DFT results

With r2SCAN+rVV10, we obtain for the reaction O-[C8H11O2Si]* + MoCl5 → O-MoCl4* + [C8H11O2Si]Cl at a full inhibitor layer of trimethoxy(phenyl)silane (bound by SiPh(OMe)3 + H* → SiC8H11O2* + CH4O; 2.1 per nm²) on amorphous SiO2 with 4.1 OH per nm² (1.45 nm² cell) (remark: not checked against measurements; an unconfirmed saddle; one patch of a glass that a learned potential made; the slab has a lower form) a transition-state energy (relative to the separated reactants) of 1.41 eV and an activation barrier (from the adsorbed state) of 2.09 eV.